DFT results

LAK on r²SCAN geometries gives an In atom (bonded to 6 O; 3.18 Å from the defect) at interstitial H (charge +1; as a hydroxyl; nearest metals Zn at 2.4 Å, In at 2.6 Å, Ga at 2.6 Å, In at 2.8 Å and In at 2.9 Å) in amorphous InGaZnO$_{4}$ cooled from the melt at 270 K/ps (remark: such values missed their lab check, which had only other elements; a learned potential made the glass) a quadrupole coupling constant C_Q of ¹¹⁵In of 262 MHz.